Simulation summary

MgZnO2 (Pmc21) with Hf on 3.12% of the Mg sites (6.6×10²⁰ cm⁻³), ordered alloy, periodic array of neutral dopants, at the undoped r2SCAN lattice, no spin-orbit coupling; DFT (r2SCAN) (remark: the same calculation in HSE06 missed its lab check); optical effective mass along a of the undoped host in the rigid-band approximation at the same electron concentration: 0.496 m₀; b-axis optical effective mass of the pure host with the Fermi level rigidly shifted to give the same electron density: 0.516 m₀; m*_opt ∥ c (undoped host, rigid bands, same n): 0.505 m₀